Compound & Symmetry & Theory & Remark & Result & measured \\
\hline
orthorhombic BiOF & No. 57 & r2SCAN meta-GGA & - & mean Bader charge (Bi) 2.06 e; mean Bader charge (O) -1.23 e; mean Bader charge (F) -0.83 e & - \\
monoclinic CaSbS$_2$Br & No. 12 & r2SCAN+rVV10 shifted to the HSE06 gap & - & refractive index at 589 nm (at 39° from c) 2.43; refractive index at 589 nm (at 40° from a) 2.76; refractive index at 589 nm (along b) 2.93 & - \\
SrTm2S4 & Pnma & r2SCAN meta-GGA & 4f levels left out & energy above hull 0.0 meV/atom; density 5.53 g/cm³ & density 5.58 g/cm³ (CaFe2O4 type, X-ray density) \\
Cs2H6TeO6Cl2 & P21/c & r2SCAN meta-GGA & - & formation energy -1.32 eV/atom & - \\
monoclinic Fe$_2$NbBr$_8$ & No. 12 & r2SCAN+U+rVV10 & - & nearest neighbours (Fe–Br) 2.33 Å; nearest neighbours (Nb–Br) 2.59 Å & - \\
tetragonal LaPdAgAl$_2$ & No. 129 & r2SCAN meta-GGA & - & wavelength (dip in reflectance) 390 nm; reflectance (dip in reflectance) 30 % & - \\
V5W4Fe & P4/mmm & r2SCAN meta-GGA & - & reflectance (450 nm) 53 %; reflectance (550 nm) 56 %; reflectance (633 nm) 59 %; reflectance (650 nm) 60 % & - \\
orthorhombic NdCoO$_3$ & No. 62 & r2SCAN+U shifted to the HSE06 gap & - & refractive index at long wavelengths 2.41; electronic permittivity 5.81; refractive index at 589 nm 2.57; birefringence at long wavelengths 0.035; birefringence at 589 nm 0.044; Abbe number 9.9 & - \\
tetragonal Mg$_2$HfFeRh$_4$ & No. 123 & r2SCAN meta-GGA & - & sizes of spin moments (with spin-orbit coupling, Fe) 3.48 μB; sizes of spin moments (with spin-orbit coupling, Rh) 0.35 μB; net spin moment (with spin-orbit coupling) 4.32 μB per formula unit & - \\
orthorhombic Pd$_3$AgZn$_4$ & No. 47 & r2SCAN meta-GGA & - & resistivity times mean free path along worst axis 13.0 ×10⁻¹⁶ Ω m² & - \\
triclinic Y$_2$CuGe$_4$O$_{12}$ & No. 2 & r2SCAN meta-GGA & - & formation energy -2.28 eV/atom & - \\
monoclinic ZnBeSe$_2$ & No. 8 & r2SCAN meta-GGA & - & formation energy -0.86 eV/atom & - \\
Cs4AcU3Se8 & R-3m & r2SCAN+rVV10 & - & electrons per atom (filled shells, U 5f) 3.2; band centre from the valence band top (filled shells, U 5f) -0.31 eV; electrons per atom (filled shells, Se 4p) 4.8; band centre from the valence band top (filled shells, Se 4p) -3.35 eV & - \\
Mg7Ga5Sn & Imm2 & r2SCAN meta-GGA & - & field gradient Vzz (Sn) 5.64 ×10²¹ V/m²; field gradient's asymmetry (Sn) 0.08 & - \\
orthorhombic Ca$_2$GaRhO$_5$ & No. 36 & r2SCAN meta-GGA & - & computed band gap 1.86 eV & - \\
MnNiCu2 & I4/mmm & r2SCAN meta-GGA & - & states at the Fermi level 0.38 per eV per atom & - \\